Simulation summary

Q: What does DFT (r2SCAN) give for InRh2La5 (space group I4/mcm, No. 140)?
A: The ρλ along the worst axis is 39.9 ×10⁻¹⁶ Ω m² and the spin polarisation of the current is -3 %.

Task: estimate the DFT (r2SCAN) result for ZnPt4Ti2Mg (space group R-3m, No. 166).
Answer: ρλ along the worst axis 9.59 ×10⁻¹⁶ Ω m²